Simulation summary

At the r2SCAN level, Sn on a lattice site paired with N on a lattice site (SnGe–NGe) in alpha-Ge (in its lowest form at each charge) shows a relaxation volume (charge 0) of -11.3 Å³, a slope of the formation energy with tensile biaxial strain in the (001) plane (charge 0) of 66 meV/%, a slope of the formation energy with tensile strain under uniaxial stress along [110] (charge 0, minimum over orientations) of 31 meV/% and a slope of the formation energy with tensile strain under uniaxial stress along [110] (charge 0, maximum over orientations) of 34 meV/%. At the r2SCAN level, a N vacancy paired with substitutional As on the N site (VN–AsN) in WC-type NTa (in the lowest form on its migration path) (remark: a rival form or path lies close; a doubtful electronic state; not checked against measurements) shows a relaxation volume of 13.9 Å³. At the r2SCAN level, a Si vacancy paired with substitutional B on the Si site (VSi–BSi) in 3C-CSi in #216 (in its lowest form at each charge) (remark: the spin is unsure; the pair may not be bound; not checked against measurements) shows a relaxation volume (charge -2, Fermi level at the valence band top) of -3.3 Å³, a relaxation volume (charge -2, Fermi level at the conduction band bottom) of -2.4 Å³, a slope of the formation energy with tensile biaxial strain in the (001) plane (charge -2, Fermi level at the valence band top, minimum over orientations) of 33 meV/%, a slope of the formation energy with tensile biaxial strain in the (001) plane (charge -2, Fermi level at the valence band top, maximum over orientations) of 79 meV/%, a slope of the formation energy with tensile strain under uniaxial stress along [110] (charge -2, Fermi level at the valence band top, minimum over orientations) of 3 meV/% and a slope of the formation energy with tensile strain under uniaxial stress along [110] (charge -2, Fermi level at the valence band top, maximum over orientations) of 54 meV/%. According to DD-r2SCAN, Ni on Zn's site in ZnTe in F-43m (in its lowest form at each charge) (remark: not checked against measurements) has a relaxation volume (charge -1, Fermi level at the valence band top) of -8.5 Å³, a relaxation volume (charge -1, Fermi level at the conduction band bottom) of -25.4 Å³, a slope of the formation energy with tensile biaxial strain in the (001) plane (charge -1, Fermi level at the valence band top) of 25 meV/%, a slope of the formation energy with tensile strain under uniaxial stress along [110] (charge -1, Fermi level at the valence band top, minimum over orientations) of 6 meV/% and a slope of the formation energy with tensile strain under uniaxial stress along [110] (charge -1, Fermi level at the valence band top, maximum over orientations) of 18 meV/%. At the HSE06 level, substitutional Mg on the In site paired with substitutional Hf on the In site (MgIn–HfIn) in cubic In$_2$O$_3$ (in its lowest form at each charge) (remark: not checked against measurements) shows a relaxation volume (charge 0) of -5.8 Å³, a slope of the formation energy with tensile biaxial strain in the (001) plane (charge 0, minimum over orientations) of 59 meV/%, a slope of the formation energy with tensile biaxial strain in the (001) plane (charge 0, maximum over orientations) of 69 meV/%, a slope of the formation energy with tensile strain under uniaxial stress along [110] (charge 0, minimum over orientations) of 16 meV/% and a slope of the formation energy with tensile strain under uniaxial stress along [110] (charge 0, maximum over orientations) of 27 meV/%. At the HSEsol level, substitutional S on the N site paired with substitutional Li on the Ga site (SN–LiGa) in wurtzite GaN in #186 (in its lowest form at each charge) (remark: not checked against measurements) shows a relaxation volume (charge 0) of 11.2 Å³, a slope of the formation energy with tensile biaxial strain in the (001) plane (charge 0) of -255 meV/%, a slope of the formation energy with tensile strain under uniaxial stress along [100] (charge 0, minimum over orientations) of -99 meV/% and a slope of the formation energy with tensile strain under uniaxial stress along [100] (charge 0, maximum over orientations) of -79 meV/%. At the HSE06 level, a vanadium interstitial in rutile GeO$_2$ in #136 (in the lowest form on its migration path) (remark: not checked against measurements) shows a relaxation volume (charge +3, Fermi level at the valence band top) of 20.7 Å³ and a relaxation volume (charge +3, Fermi level at the conduction band bottom) of 46.0 Å³. According to r2SCAN, substitutional Ga on the Zn site paired with substitutional Ag on the Zn site (GaZn–AgZn) in wurtzite OZn in #186 (in its lowest form at each charge) (remark: not checked against measurements) has a relaxation volume (charge 0) of 7.0 Å³, a slope of the formation energy with tensile biaxial strain in the (001) plane (charge 0) of -68 meV/%, a slope of the formation energy with tensile strain under uniaxial stress along [100] (charge 0, minimum over orientations) of -24 meV/% and a slope of the formation energy with tensile strain under uniaxial stress along [100] (charge 0, maximum over orientations) of -14 meV/%. According to DD-r2SCAN, substitutional Zn on the Ga site paired with antisite As on the Ga sublattice (ZnGa–AsGa) in ZB AsGa (in its lowest form at each charge) has a relaxation volume (charge +1, Fermi level at the valence band top) of 3.7 Å³, a relaxation volume (charge +1, Fermi level at the conduction band bottom) of 22.0 Å³, a slope of the formation energy with tensile biaxial strain in the (001) plane (charge +1, Fermi level at the valence band top, minimum over orientations) of -21 meV/%, a slope of the formation energy with tensile biaxial strain in the (001) plane (charge +1, Fermi level at the valence band top, maximum over orientations) of -19 meV/%, a slope of the formation energy with tensile strain under uniaxial stress along [110] (charge +1, Fermi level at the valence band top, minimum over orientations) of -10 meV/% and a slope of the formation energy with tensile strain under uniaxial stress along [110] (charge +1, Fermi level at the valence band top, maximum over orientations) of -9 meV/%. According to HSE06, Sc on Hf's site next to Sc on Hf's site in monoclinic HfO2 in P21/c (in its lowest form at each charge) (remark: the pair may not be bound; not checked against measurements) has a relaxation volume (charge -2, Fermi level at the valence band top) of 1.6 Å³, a relaxation volume (charge -2, Fermi level at the conduction band bottom) of 1.4 Å³, a slope of the formation energy with tensile biaxial strain in the (001) plane (charge -2, Fermi level at the valence band top) of -81 meV/% and a slope of the formation energy with tensile strain under uniaxial stress along [100] (charge -2, Fermi level at the valence band top) of -86 meV/%. According to r2SCAN, substitutional N on the Se site (NSe) in zinc blende SeZn (in its lowest form at each charge) (remark: not checked against measurements) has a relaxation volume (charge -1, Fermi level at the valence band top) of -29.4 Å³, a relaxation volume (charge -1, Fermi level at the conduction band bottom) of -40.0 Å³, a slope of the formation energy with tensile biaxial strain in the (001) plane (charge -1, Fermi level at the valence band top) of 99 meV/% and a slope of the formation energy with tensile strain under uniaxial stress along [110] (charge -1, Fermi level at the valence band top) of 50 meV/%. According to r2SCAN, Mo on Ga's site in zinc-blende GaP in F-43m (in its lowest form at each charge) (remark: not checked against measurements) has a relaxation volume (charge -1, Fermi level at the valence band top) of 0.9 Å³, a relaxation volume (charge -1, Fermi level at the conduction band bottom) of 3.9 Å³, a slope of the formation energy with tensile biaxial strain in the (001) plane (charge -1, Fermi level at the valence band top) of -6 meV/% and a slope of the formation energy with tensile strain under uniaxial stress along [110] (charge -1, Fermi level at the valence band top) of -3 meV/%. According to HSEsol, substitutional Zn on the Ga site paired with substitutional Sn on the Ga site (ZnGa–SnGa) in monoclinic Ga$_2$O$_3$ (in its lowest form at each charge) (remark: not checked against measurements) has a relaxation volume (charge +1, Fermi level at the valence band top) of 9.2 Å³ and a relaxation volume (charge +1, Fermi level at the conduction band bottom) of 16.3 Å³. At the HSE06 level, a Pt interstitial ($\mathrm{Pt_{i}}$) in periclase (MgO) (in the lowest form on its migration path) (remark: not checked against measurements) shows a relaxation volume (charge +2, Fermi level at the valence band top) of 34.7 Å³ and a relaxation volume (charge +2, Fermi level at the conduction band bottom) of 55.4 Å³. According to HSE06, substitutional Hf on the Al site paired with substitutional C on the O site (HfAl–CO) in alpha-Al$_2$O$_3$ (in its lowest form at each charge) (remark: not checked against measurements) has a relaxation volume (charge 0) of 15.4 Å³. According to HSEsol, substitutional Au on the Si site (AuSi) in α-quartz O$_2$Si (in its lowest form at each charge) (remark: depends on the cell's size; not checked against measurements) has a relaxation volume (charge 0) of 31.2 Å³.